r²SCAN predicts that orthorhombic Au3BaIn in Cmcm, No. 63 has a Ba 5p orbital occupancy per atom of 6.0, a barium 5p band centre (filled states only, Fermi level at zero) of -13.79 eV, an Au 5d orbital occupancy per atom of 9.8, a gold 5d band centre (filled states only, Fermi level at zero) of -4.50 eV, an In 5s orbital occupancy per atom of 1.6 and an indium 5s band centre (filled states only, Fermi level at zero) of -4.96 eV. r²SCAN gives orthorhombic BaSn in Cmcm, No. 63 a minimum Sn–Sn interatomic distance of 2.98 Å and a NN Ba–Sn separation of 3.66 Å. r2SCAN+rVV10 predicts that trigonal GaPt2Te3 in P-3m1, No. 164 has a theoretical band gap of 0.00 eV. HSE gives MnBr2·2H2O in C2/m a theoretical direct band gap of 5.00 eV.